Formula; System; Functional; Remark; Result
tetragonal (P42/nmc) Hf0.5Zr0.5O2 with La on 6.25% of the cation sites and compensating vacancies on 1.56% of the O sites; clamped to the polar phase's (111) plane at +2% biaxial strain, in its own lowest orientation, one quasi-random Hf15Zr15La2O63 cell; r2SCAN+rVV10; the tetragonal cell is distorted, and is tetragonal only on average; "mean Born effective charge of La 4.27 e; mean Born effective charge of Hf 5.23 e; mean Born effective charge of Zr 5.31 e; mean Born effective charge of O -2.64 e"
w-GaN:Gd with Gd at 16.7% of cation sites; (0001)-oriented film at +1% biaxial strain, single Ga40Gd8N48 special quasirandom structure, lowest unconstrained polarization-switching path found for 48 formula units; HSE06 on r2SCAN+rVV10 geometries; 4f levels left out; calculated band gap (at the transition state) 2.74 eV
Be–Sc pair (neutral atoms, isolated); lowest electronic state found, unrestricted calculation; scalar-relativistic r2SCAN; -; "net number of unpaired spins (0.7 Å apart) 1; net number of unpaired spins (0.8 Å apart) 1; net number of unpaired spins (0.9 Å apart) 1; net number of unpaired spins (1 Å apart) 1; net number of unpaired spins (1.1 Å apart) 1; net number of unpaired spins (1.2 Å apart) 1"
a-Si3N4 with 4.3 NH2/nm² and 4.3 NH/nm²; "reaction N-H* + Mo(NtBu)2(NMe2)2 → N-Mo(NtBu)2(NMe2)* + HNMe2 (Mo(NtBu)2(NMe2)2 = bis(tert-butylimido)bis(dimethylamido)molybdenum) at a full inhibitor layer of acetic acid (bound by AcOH + NH2* → C2H3O2* + NH3; 4.3 per nm²), less one molecule per cell,, supercell area of 1.16 nm²"; rev-vdW-DF2//r2SCAN+rVV10; "not checked against measurements; its edge-sharing tetrahedra may be unusually reactive; one patch of a glass that a learned potential made; the slab has a lower form"; reaction energy (from the separated reactants to the adsorbed products) 0.64 eV